Relaxed structures from a DFT study of Ru(acac)2 adsorbed on Al/Ru-terminated RuAl(110)

They can include metastable forms and reference structures, such as a clean host or a free molecule. Learned potentials proposed many of the starting structures, and made any amorphous part.

A slab (Al56C10H14O4Ru57), relaxed in rev-vdW-DF2 with the first 56 atoms held:
141
Lattice="14.6617 0 0 -4.8872 12.0953 0 0 0 25" pbc="T T F"
Al 3.665 0 6
Al 10.996 0 6
Ru 1.222 0.864 6
Ru 8.553 0.864 6
Al 6.109 1.728 6
Al 13.44 1.728 6
Ru 3.665 2.592 6
Ru 10.996 2.592 6
Al 1.222 3.456 6
Al 8.553 3.456 6
Ru -1.222 4.32 6
Ru 6.109 4.32 6
Al 3.665 5.184 6
Al 10.996 5.184 6
Ru 1.222 6.048 6
Ru 8.553 6.048 6
Al -1.222 6.912 6
Al 6.109 6.912 6
Ru 3.665 7.776 6
Ru 10.996 7.776 6
Al 1.222 8.639 6
Al 8.553 8.639 6
Ru -1.222 9.503 6
Ru 6.109 9.503 6
Al -3.665 10.367 6
Al 3.665 10.367 6
Ru 1.222 11.231 6
Ru 8.553 11.231 6
Al 0 0 8.116
Al 7.331 0 8.116
Ru 4.887 0.864 8.116
Ru 12.218 0.864 8.116
Al 2.444 1.728 8.116
Al 9.774 1.728 8.116
Ru 0 2.592 8.116
Ru 7.331 2.592 8.116
Al 4.887 3.456 8.116
Al 12.218 3.456 8.116
Ru 2.444 4.32 8.116
Ru 9.774 4.32 8.116
Al 0 5.184 8.116
Al 7.331 5.184 8.116
Ru -2.444 6.048 8.116
Ru 4.887 6.048 8.116
Al 2.444 6.912 8.116
Al 9.774 6.912 8.116
Ru 0 7.776 8.116
Ru 7.331 7.776 8.116
Al -2.444 8.639 8.116
Al 4.887 8.639 8.116
Ru 2.444 9.503 8.116
Ru 9.774 9.503 8.116
Al 0 10.367 8.116
Al 7.331 10.367 8.116
Ru -2.444 11.231 8.116
Ru 4.887 11.231 8.116
Ru 8.553 0.864 10.206
Al 6.114 1.742 10.201
Al 13.462 1.749 10.239
Ru 3.659 2.588 10.235
Ru 10.999 2.569 10.209
Al 8.56 3.454 10.208
Ru -1.218 4.31 10.209
Ru 6.121 4.333 10.195
Al 3.66 5.182 10.206
Al 10.987 5.165 10.2
Ru 8.548 6.048 10.209
Ru 1.242 6.06 10.204
Al -1.222 6.912 10.18
Al 6.109 6.912 10.196
Ru 3.67 7.776 10.209
Ru 10.976 7.764 10.204
Al 8.557 8.641 10.207
Al 1.231 8.659 10.2
Ru -1.226 9.513 10.209
Ru 6.097 9.49 10.195
Al 3.658 10.369 10.208
Ru 8.559 11.236 10.235
Ru 1.219 11.254 10.209
Al -1.244 12.075 10.239
Al 6.104 12.082 10.201
Ru 1.222 0.864 10.254
Al 1.228 3.466 10.291
Al -3.671 10.358 10.291
Al -0.023 5.21 12.235
Al -2.421 8.614 12.235
Al 7.362 0.001 12.343
Ru 4.95 0.829 12.276
Ru 12.155 0.899 12.277
Al 9.743 1.727 12.343
Al 2.505 1.752 12.325
Ru 7.322 2.609 12.301
Al 4.896 3.483 12.266
Al 12.182 3.488 12.3
Ru 9.762 4.313 12.309
Al 7.327 5.188 12.349
Ru 4.902 6.058 12.282
Ru 12.199 6.074 12.27
Al 2.468 6.943 12.341
Al 9.749 6.881 12.341
Ru 0.019 7.749 12.27
Ru 7.315 7.765 12.282
Al 4.89 8.636 12.349
Ru 2.456 9.511 12.309
Al 0.036 10.335 12.3
Al 7.322 10.34 12.266
Ru 4.896 11.214 12.301
Al 9.713 12.072 12.324
Ru -0.056 2.643 12.505
Ru 2.462 4.389 12.476
Ru 9.756 9.435 12.475
Ru -2.388 11.181 12.505
Ru 1.221 0.865 14.289
O 2.961 1.973 14.253
O 9.256 11.851 14.254
C 2.999 3.352 14.452
C 0.401 3.705 14.526
C -2.845 10.121 14.526
C 9.219 10.472 14.452
O 0.006 2.415 14.629
C 1.806 4.133 14.555
C 10.412 9.691 14.554
O -2.45 11.411 14.629
H -0.43 5.689 14.918
H -2.011 8.137 14.915
H 5.114 3.282 14.951
H -1.605 4.345 15.047
H -0.839 9.483 15.048
H 7.103 10.539 14.951
H 1.943 5.095 15.06
H 10.276 8.73 15.059
C -0.563 4.64 15.23
C -1.881 9.185 15.229
C 4.181 3.74 15.314
H 4.313 4.831 15.343
H 7.907 8.993 15.346
C 8.038 10.083 15.315
H 4.009 3.363 16.338
H -0.363 4.578 16.315
H -2.082 9.246 16.314
H 8.21 10.463 16.338

A slab (Al56C10H14O4Ru57), relaxed in rev-vdW-DF2 with the first 56 atoms held:
141
Lattice="14.6617 0 0 -4.8872 12.0953 0 0 0 25" pbc="T T F"
Al 3.665 0 6
Al 10.996 0 6
Ru 1.222 0.864 6
Ru 8.553 0.864 6
Al 6.109 1.728 6
Al 13.44 1.728 6
Ru 3.665 2.592 6
Ru 10.996 2.592 6
Al 1.222 3.456 6
Al 8.553 3.456 6
Ru -1.222 4.32 6
Ru 6.109 4.32 6
Al 3.665 5.184 6
Al 10.996 5.184 6
Ru 1.222 6.048 6
Ru 8.553 6.048 6
Al -1.222 6.912 6
Al 6.109 6.912 6
Ru 3.665 7.776 6
Ru 10.996 7.776 6
Al 1.222 8.639 6
Al 8.553 8.639 6
Ru -1.222 9.503 6
Ru 6.109 9.503 6
Al -3.665 10.367 6
Al 3.665 10.367 6
Ru 1.222 11.231 6
Ru 8.553 11.231 6
Al 0 0 8.116
Al 7.331 0 8.116
Ru 4.887 0.864 8.116
Ru 12.218 0.864 8.116
Al 2.444 1.728 8.116
Al 9.774 1.728 8.116
Ru 0 2.592 8.116
Ru 7.331 2.592 8.116
Al 4.887 3.456 8.116
Al 12.218 3.456 8.116
Ru 2.444 4.32 8.116
Ru 9.774 4.32 8.116
Al 0 5.184 8.116
Al 7.331 5.184 8.116
Ru -2.444 6.048 8.116
Ru 4.887 6.048 8.116
Al 2.444 6.912 8.116
Al 9.774 6.912 8.116
Ru 0 7.776 8.116
Ru 7.331 7.776 8.116
Al -2.444 8.639 8.116
Al 4.887 8.639 8.116
Ru 2.444 9.503 8.116
Ru 9.774 9.503 8.116
Al 0 10.367 8.116
Al 7.331 10.367 8.116
Ru -2.444 11.231 8.116
Ru 4.887 11.231 8.116
Ru 1.238 0.864 10.202
Ru 8.565 0.86 10.209
Al 6.112 1.73 10.201
Al 13.458 1.738 10.199
Ru 3.664 2.587 10.207
Ru 11.008 2.591 10.209
Al 1.22 3.453 10.212
Al 8.551 3.458 10.197
Ru -1.224 4.324 10.207
Ru 6.095 4.326 10.223
Al 3.648 5.173 10.194
Al 10.992 5.186 10.197
Ru 1.199 6.042 10.195
Ru 8.54 6.054 10.21
Al -1.233 6.914 10.194
Al 6.123 6.918 10.213
Ru 3.666 7.769 10.237
Ru 10.995 7.791 10.214
Al 1.231 8.649 10.233
Ru -1.218 9.5 10.214
Ru 6.105 9.503 10.221
Al -3.669 10.355 10.24
Ru 1.22 11.216 10.217
Ru 8.569 11.238 10.209
Al -1.217 12.088 10.206
Al 6.098 12.09 10.214
Al 8.564 8.645 10.272
Al 3.654 10.36 10.294
Al 7.313 0.033 12.245
Al 9.81 6.881 12.249
Al 7.364 10.414 12.228
Ru 4.883 0.854 12.3
Ru 12.223 0.924 12.267
Al 2.442 1.734 12.348
Al 9.757 1.732 12.315
Ru 0.012 2.58 12.308
Ru 7.326 2.617 12.298
Al 4.87 3.417 12.346
Ru 2.441 4.328 12.302
Ru 9.789 4.302 12.294
Al 0.008 5.165 12.344
Al 7.37 5.198 12.331
Ru -2.424 6.049 12.294
Ru 4.915 5.968 12.266
Al 2.4 6.913 12.258
Ru -0.045 7.745 12.29
Al 4.878 8.59 12.281
Al -2.457 8.662 12.33
Al -0.005 10.347 12.34
Ru -2.425 11.257 12.301
Al -4.866 12.088 12.295
Al 12.239 3.482 12.352
Ru 7.351 7.788 12.394
Ru 4.925 11.259 12.407
Ru 2.41 9.496 12.543
Ru 9.771 9.45 12.574
O 4.663 8.184 14.145
Ru 6.196 9.627 14.308
O 7.653 8.213 14.448
C 3.29 8.418 14.382
C 9.013 8.504 14.521
O 4.791 11.095 14.566
H 2.931 6.288 14.723
C 2.784 9.721 14.712
H 9.497 6.391 14.822
C 9.51 9.838 14.78
C 3.49 10.952 14.765
H 8.104 0.993 14.979
O 7.459 11.068 14.954
C 8.729 10.984 15.104
C 2.712 7.268 15.184
H 10.816 7.519 15.238
H 1.814 9.735 15.216
H 10.532 9.878 15.167
H 6.634 0.025 15.312
H 13.855 1.01 15.322
H 1.623 7.364 15.296
C 9.727 7.38 15.252
C 7.728 0.05 15.407
H 0.698 0.072 15.599
C 14.271 0.081 15.741
H 3.188 7.269 16.181
H 9.376 7.374 16.299
H 7.994 0.041 16.479
H 14.051 0.072 16.822

A slab (Al56C10H14O4Ru57), relaxed in rev-vdW-DF2 with the first 56 atoms held:
141
Lattice="14.6617 0 0 -4.8872 12.0953 0 0 0 25" pbc="T T F"
Al 3.665 0 6
Al 10.996 0 6
Ru 1.222 0.864 6
Ru 8.553 0.864 6
Al 6.109 1.728 6
Al 13.44 1.728 6
Ru 3.665 2.592 6
Ru 10.996 2.592 6
Al 1.222 3.456 6
Al 8.553 3.456 6
Ru -1.222 4.32 6
Ru 6.109 4.32 6
Al 3.665 5.184 6
Al 10.996 5.184 6
Ru 1.222 6.048 6
Ru 8.553 6.048 6
Al -1.222 6.912 6
Al 6.109 6.912 6
Ru 3.665 7.776 6
Ru 10.996 7.776 6
Al 1.222 8.639 6
Al 8.553 8.639 6
Ru -1.222 9.503 6
Ru 6.109 9.503 6
Al -3.665 10.367 6
Al 3.665 10.367 6
Ru 1.222 11.231 6
Ru 8.553 11.231 6
Al 0 0 8.116
Al 7.331 0 8.116
Ru 4.887 0.864 8.116
Ru 12.218 0.864 8.116
Al 2.444 1.728 8.116
Al 9.774 1.728 8.116
Ru 0 2.592 8.116
Ru 7.331 2.592 8.116
Al 4.887 3.456 8.116
Al 12.218 3.456 8.116
Ru 2.444 4.32 8.116
Ru 9.774 4.32 8.116
Al 0 5.184 8.116
Al 7.331 5.184 8.116
Ru -2.444 6.048 8.116
Ru 4.887 6.048 8.116
Al 2.444 6.912 8.116
Al 9.774 6.912 8.116
Ru 0 7.776 8.116
Ru 7.331 7.776 8.116
Al -2.444 8.639 8.116
Al 4.887 8.639 8.116
Ru 2.444 9.503 8.116
Ru 9.774 9.503 8.116
Al 0 10.367 8.116
Al 7.331 10.367 8.116
Ru -2.444 11.231 8.116
Ru 4.887 11.231 8.116
Al 3.668 0 10.188
Ru 1.208 0.859 10.218
Ru 8.553 0.86 10.21
Al 6.112 1.738 10.201
Al 13.456 1.734 10.233
Ru 3.665 2.608 10.207
Ru 10.987 2.572 10.195
Al 8.549 3.452 10.212
Ru -1.224 4.321 10.235
Ru 6.111 4.334 10.207
Al 3.659 5.178 10.213
Al 10.985 5.169 10.194
Ru 1.22 6.044 10.223
Ru 8.553 6.046 10.209
Al -1.211 6.921 10.212
Al 6.12 6.925 10.195
Ru 3.672 7.79 10.207
Ru 10.998 7.757 10.224
Al 8.559 8.642 10.212
Ru -1.22 9.486 10.21
Ru 6.116 9.512 10.202
Al -3.668 10.354 10.2
Al 3.651 10.366 10.241
Ru 1.235 11.233 10.216
Ru 8.552 11.236 10.214
Al 6.104 12.088 10.203
Al 1.212 3.446 10.292
Al 1.229 8.651 10.271
Al 2.467 1.717 12.245
Al 2.499 6.931 12.229
Al -0.019 10.4 12.248
Ru 12.184 0.844 12.289
Ru 4.9 0.867 12.286
Al 9.758 1.727 12.343
Ru 7.325 2.583 12.307
Al 4.901 3.445 12.314
Al 12.214 3.42 12.257
Ru 9.791 4.307 12.302
Al -0.048 5.191 12.285
Al 7.361 5.169 12.344
Ru 4.95 6.038 12.268
Ru 12.153 6.102 12.265
Al 9.733 6.916 12.349
Ru 7.313 7.784 12.305
Al -2.432 8.674 12.331
Al 4.878 8.662 12.291
Ru 9.787 9.504 12.309
Al 7.346 10.356 12.347
Ru -2.454 11.247 12.284
Ru 4.914 11.233 12.3
Al 2.469 12.087 12.339
Al 9.748 12.094 12.348
Ru 2.489 4.354 12.399
Ru 0.013 7.787 12.392
Ru -0.013 2.565 12.543
Ru 2.388 9.519 12.572
O -0.496 5.122 14.151
Ru 1.374 6.09 14.308
C -0.729 3.748 14.384
O 0.52 7.932 14.447
C 1.246 9.118 14.522
O 2.296 4.277 14.566
C 0.335 2.839 14.714
H 11.807 4.117 14.736
C 1.73 3.099 14.773
C 2.671 9.145 14.778
H -0.584 10.277 14.823
H 3.648 2.118 14.96
O 3.152 6.802 14.956
C 3.494 8.029 15.103
H 0.027 1.918 15.215
C 12.658 3.581 15.191
H 3.048 10.097 15.162
H 0.92 11.145 15.242
H 2.243 1.07 15.336
H 12.388 2.521 15.298
H 5.582 7.57 15.29
C 0.425 10.165 15.254
C 2.643 2.091 15.41
H 5.179 9.288 15.613
C 4.839 8.252 15.733
H 12.823 4.025 16.189
H 0.302 9.834 16.301
H 2.749 2.36 16.476
H 4.773 8.018 16.809

A slab (Al56C10H14O4Ru57), relaxed in rev-vdW-DF2 with the first 56 atoms held:
141
Lattice="14.6617 0 0 -4.8872 12.0953 0 0 0 25" pbc="T T F"
Al 3.665 0 6
Al 10.996 0 6
Ru 1.222 0.864 6
Ru 8.553 0.864 6
Al 6.109 1.728 6
Al 13.44 1.728 6
Ru 3.665 2.592 6
Ru 10.996 2.592 6
Al 1.222 3.456 6
Al 8.553 3.456 6
Ru -1.222 4.32 6
Ru 6.109 4.32 6
Al 3.665 5.184 6
Al 10.996 5.184 6
Ru 1.222 6.048 6
Ru 8.553 6.048 6
Al -1.222 6.912 6
Al 6.109 6.912 6
Ru 3.665 7.776 6
Ru 10.996 7.776 6
Al 1.222 8.639 6
Al 8.553 8.639 6
Ru -1.222 9.503 6
Ru 6.109 9.503 6
Al -3.665 10.367 6
Al 3.665 10.367 6
Ru 1.222 11.231 6
Ru 8.553 11.231 6
Al 0 0 8.116
Al 7.331 0 8.116
Ru 4.887 0.864 8.116
Ru 12.218 0.864 8.116
Al 2.444 1.728 8.116
Al 9.774 1.728 8.116
Ru 0 2.592 8.116
Ru 7.331 2.592 8.116
Al 4.887 3.456 8.116
Al 12.218 3.456 8.116
Ru 2.444 4.32 8.116
Ru 9.774 4.32 8.116
Al 0 5.184 8.116
Al 7.331 5.184 8.116
Ru -2.444 6.048 8.116
Ru 4.887 6.048 8.116
Al 2.444 6.912 8.116
Al 9.774 6.912 8.116
Ru 0 7.776 8.116
Ru 7.331 7.776 8.116
Al -2.444 8.639 8.116
Al 4.887 8.639 8.116
Ru 2.444 9.503 8.116
Ru 9.774 9.503 8.116
Al 0 10.367 8.116
Al 7.331 10.367 8.116
Ru -2.444 11.231 8.116
Ru 4.887 11.231 8.116
Al 11.002 0.008 10.231
Ru 1.222 0.864 10.245
Ru 8.553 0.864 10.213
Al 6.104 1.72 10.231
Ru 3.668 2.599 10.233
Ru 10.992 2.576 10.214
Al 1.211 3.45 10.218
Al 8.562 3.452 10.194
Ru -1.212 4.311 10.208
Ru 6.131 4.326 10.194
Al 3.682 5.194 10.194
Al 11.001 5.185 10.199
Ru 1.236 6.043 10.218
Ru 8.552 6.043 10.206
Al -1.222 6.912 10.196
Al 6.109 6.912 10.21
Ru 3.666 7.781 10.206
Ru 10.982 7.78 10.218
Al 1.217 8.638 10.199
Al 8.536 8.629 10.194
Ru -1.232 9.512 10.208
Ru 6.088 9.498 10.195
Al -3.655 10.373 10.218
Al 3.656 10.371 10.194
Ru 1.225 11.247 10.214
Ru 8.55 11.224 10.233
Al 3.686 0.018 10.278
Al 13.419 1.71 10.278
Al 12.185 3.491 12.247
Al 0.033 10.332 12.247
Al 7.334 0.025 12.337
Al 9.771 1.703 12.337
Al 2.49 1.816 12.309
Ru 7.371 2.624 12.29
Al 4.932 3.458 12.258
Ru 9.76 4.305 12.297
Ru 2.431 4.417 12.273
Al -0.034 5.184 12.315
Al 7.325 5.198 12.344
Ru 4.889 6.038 12.3
Ru 12.207 6.069 12.297
Ru 0.011 7.754 12.297
Ru 7.329 7.785 12.3
Al -2.409 8.64 12.315
Al 4.893 8.625 12.344
Ru 9.787 9.407 12.273
Ru 2.458 9.519 12.297
Al 7.286 10.366 12.258
Ru 4.847 11.199 12.29
Al 9.728 12.007 12.309
Ru 0.012 2.598 12.362
Al 9.756 6.86 12.351
Al 2.462 6.963 12.351
Ru -2.456 11.226 12.362
Ru 4.931 0.871 12.538
Ru 12.175 0.857 12.538
O 2.769 2.245 14.238
O 9.449 11.58 14.239
Ru 1.222 0.865 14.259
C 4.124 1.951 14.424
C 8.094 11.875 14.424
O -0.062 2.419 14.526
O -2.381 11.406 14.526
C 4.571 0.615 14.71
C 12.535 1.115 14.71
C 13.293 2.318 14.746
C -1.074 11.507 14.746
H 4.594 4.053 14.775
H 7.624 9.772 14.776
H -1.535 4.46 14.999
H -0.907 9.365 15
H 5.545 0.542 15.201
H 11.561 1.188 15.201
C 4.793 3.06 15.213
C 7.425 10.766 15.213
H 5.881 2.916 15.269
H 11.604 3.564 15.291
H 0.616 10.262 15.291
H 6.337 10.91 15.269
C 12.696 3.531 15.402
C -0.477 10.295 15.403
H 4.364 3.064 16.231
H 7.854 10.762 16.232
H 12.94 3.486 16.479
H -0.721 10.34 16.479
